Crystal	Symmetry	Theory	Remark	Result
Ta7Nb5	Cmmm	r²SCAN	-	E_form 0.0 eV/atom
Nb₂Ru₅SiB₂	P4/mbm	r²SCAN	-	mean net atomic charge of Nb from Bader analysis 1.37 e; mean net atomic charge of Ru from Bader analysis -0.54 e; mean net atomic charge of Si from Bader analysis 0.53 e; mean net atomic charge of B from Bader analysis -0.29 e
Y3ScZn	Cmcm	r²SCAN	metallic, and in good metals electrons carry most of the heat	K/μ 1.67; compressional wave velocity 4.40 km s⁻¹; S-wave velocity VS 2.54 km s⁻¹; vm 2.82 km s⁻¹; Debye temperature 279 K; minimum phonon thermal conductivity 0.58 W/(m K)
Y5ScRh6	Cmmm	r²SCAN	-	first-neighbor distance r(Sc–Rh) 2.87 angstrom; first-neighbor distance r(Y–Rh) 2.87 angstrom
CsZnAlF₆	Imma	r²SCAN	-	first-neighbor distance r(Al–F) 1.79 angstrom; first-neighbor distance r(Zn–F) 1.98 angstrom; first-neighbor distance r(Cs–F) 3.04 angstrom
Ca₂SnBi₅	Imm2	r²SCAN+rVV10	-	density 8.65 g/cc
NbIrZn	Cmcm	r²SCAN	-	Zn quadrupolar coupling constant CQ (absolute value) 25.5 MHz; position of the highest-frequency peak in the zinc NQR spectrum 7.66 MHz
Cr₂O₃F	Imma	r²SCAN+U	-	interband imaginary permittivity ε″ at 0.5 eV 8.7; interband imaginary permittivity ε″ at 0.75 eV 3.9; interband imaginary permittivity ε″ at 1 eV 3.6; interband imaginary permittivity ε″ at 1.25 eV 4.1; interband imaginary permittivity ε″ at 1.5 eV 2.7; interband imaginary permittivity ε″ at 2 eV 1.5
Ba₁₂Sr₃Mg	P4/mmm	r²SCAN	-	shortest Ba–Ba distance 4.14 angstrom; first-neighbor distance r(Ba–Mg) 4.14 angstrom; first-neighbor distance r(Ba–Sr) 4.34 angstrom
CaRhZnGe₂	I-4m2	r²SCAN	-	reflection dip wavelength λ_dip 620 nm; R at the reflectance dip 35 %
SrScPt2	P4/mmm	r²SCAN	-	E_form -1.1 eV/atom
C₁₆H₂₂STi	P-1	r²SCAN+rVV10	-	energy above hull (E_hull) 161 meV/atom; energy of cohesion 4.67 eV/atom; density 1.32 g/cc
CuPF6	Fm-3m	HSE06	-	computed minimum direct band gap 3.48 eV; computed band gap including spin-orbit coupling 3.45 eV
BaB₂Se₆	Cmce	r²SCAN	-	zz component of the Ba electric-field-gradient tensor in its principal axis system -7.36 ×10²¹ V/m²; η of the EFG at Ba 0.28; Ba quadrupolar coupling constant CQ (absolute value) 42.0 MHz; position of the highest-frequency peak in the barium NQR spectrum 21.3 MHz; zz component of the B electric-field-gradient tensor in its principal axis system 0.143 ×10²¹ V/m²; η of the EFG at B 0.96
MgGeB₂O₆	C2/c	r²SCAN	-	effective mass of conduction electrons along a direction inclined 9° to the reciprocal lattice vector a* 0.47 m_e; electron effective mass me* along the b direction 0.55 m_e; electron mass 9° off the c-axis 0.69 m_e
Li3ReO4	P2/c	r²SCAN	-	electron mass 6° off the ab-plane normal 1.4 m_e; electron effective mass me* along the b direction 3.0 m_e; effective mass of electrons at an angle of 6° to the crystallographic a axis 3.4 m_e